Simulation summary

We ran HSE06 on the (001) surface of BaCdS2 [Pnma] (20.7 Å film) and found that its E_vac − E_CBM is 3.97 eV.
We ran r²SCAN+rVV10 on the monoclinic Tl2TeCl2Br4 (110) surface [C2/m] (11.9-Å-thick slab) and found that its E_vac − E_CBM is 4.22 eV.
We ran r2SCAN on the trigonal InAlAs2 (11-20) surface [P3m1] (12.4-Å-thick slab) and found that its E_vac − E_CBM is 3.85 eV.
When the LiGaSi2O6 clinopyroxene (001) surface [C2/c] (7.4-Å-thick slab) is calculated with HSE06, the E_vac − E_CBM is 3.41 eV.
When a (110) film of KNa2P (about 8 Å thick (on the ordered crystal's own axes), with Li for the outermost Na) is calculated with LDA, the E_vac − E_CBM is 2.62 eV.
When the tetragonal BaSrZr2O6 (100) surface [I-42m] (5.8-Å-thick slab) is calculated with TPSS, the E_vac − E_CBM is 1.17 eV.
When the (11-20) surface of GaAl3AsSb3 [P3m1] (6.4 Å film) is calculated with sX-LDA, the E_vac − E_CBM is 4.62 eV.
We ran HSE06 on the triclinic cupric tungstate (110) surface (6.9-Å-thick slab) (remark: not the ground state) and found that its E_vac − E_CBM is 5.14 eV.